Computed values

| Compound | Space group | Theory | Result |
|---|---|---|---|
| MgFeSi4O10 | No. 130 | r2SCAN+U | Fe 3d orbital occupancy per atom 6.1; centroid of the occupied Fe 3d PDOS (E$_{VBM}$ = 0) -3.26 eV; Si 3p orbital occupancy per atom 0.9; centroid of the occupied Si 3p PDOS (E$_{VBM}$ = 0) -6.21 eV; O 2p orbital occupancy per atom 5.2; centroid of the occupied O 2p PDOS (E$_{VBM}$ = 0) -4.22 eV |
| Tl$_{2}$PaBr$_{4}$Cl$_{2}$ | #12 | r2SCAN+rVV10 | V$_{zz}$ at the Tl nucleus -4.31 ×10²¹ V/m²; Tl quadrupolar asymmetry parameter η$_{Q}$ 0.03; V$_{zz}$ at the Br nucleus -3.73 ×10²¹ V/m²; Br quadrupolar asymmetry parameter η$_{Q}$ 0.51; size of the Br NMR quadrupolar coupling C$_{Q}$ 27.8 MHz; highest Br NQR frequency 14.5 MHz |